Simulation summary

NbW3S5Te3 (P3m1, no. 156), biaxially strained by +3% in the (0001) plane / LDA / density of states within about 0.4 eV of the Fermi energy 0.261 states/eV per atom
Nb4GaO8 (F-43m) / r²SCAN / density of states within about 0.4 eV of the Fermi energy 0.425 states/eV per atom
Cu4PbGeS4Se2 (Cm, no. 8) / r²SCAN / density of states within about 0.4 eV of the Fermi energy 0.317 states/eV per atom
ordered Hf1.5Ti0.5CSe (P-3m1, no. 164), at the lattice parameters of Hf3TiC2S2 / SCAN+rVV10 / density of states within about 0.4 eV of the Fermi energy 0.196 states/eV per atom
Ti6C5S (C2/m, no. 12), at 6 GPa / GGA-PBEsol / density of states within about 0.4 eV of the Fermi energy 0.294 states/eV per atom
Cr3Te2Se2 (C2/m, no. 12), NSP calculation / HSE / density of states within about 0.4 eV of the Fermi energy 0.471 states/eV per atom
Sr3Mo2Se7 (I4/mmm, no. 139) / GGA-PBEsol / density of states within about 0.4 eV of the Fermi energy 0.670 states/eV per atom / spin polarisation near the Fermi level 28.72 % / highest spin moment of any atom 1.054 μ_B
MoNbS4 (Pmmn, no. 59) / r2SCAN+SOC / density of states within about 0.4 eV of the Fermi energy 0.479 states/eV per atom